Computed values

CsRbNaScF6 [F-43m], Ba on the Cs site, 1/4 substitution by GGA-PBEsol -> length of lattice vector a 8.653 Å, mean dopant-site bond length (CN = 12) 2.883 Å, change in cell volume per atom -1.454 %
Li3Sb [Fm-3m], (110) surface, 18.5 Å film by GGA-PBE -> VBM depth below vacuum 3.89 eV; vs experiment: Li3Sb (α, Na3As type, P63/mmc): ionisation energy = 3.9 eV (photoemissive threshold)
In5P3As2 [R3m] by GGA-PBEsol -> Hill-averaged shear modulus G_H 29.78 GPa, VRH Young's modulus 76.92 GPa, elastic modulus C11 107.7 GPa, elastic modulus C12 41.85 GPa, elastic modulus C13 34.81 GPa, elastic modulus C33 115.2 GPa
PtPdTe2Se2 [Pm], nanosheet, layer count 1 by vdW-DF-cx -> theoretical bandgap energy 0.43 eV
Sb2Te3 [R-3m], nanosheet, N = 2 layers by PBE+D3(BJ) -> electron affinity (EA) 4.24 eV
AlBAs2 [R3m], (11-20) surface plane, d_slab = 9.1 Å by HSE -> electron affinity (EA) 4.31 eV
GaAl2P3 [P3m1], (11-20) surface plane, d_slab = 9.7 Å by GGA-PBE -> VBM depth below vacuum 5.58 eV
Li4Ag2PbBi [R3m], (11-20) surface plane, d_slab = 4.7 Å by r2SCAN+SOC -> DOS within ~0.2 eV of E_F 0.242 states/eV per atom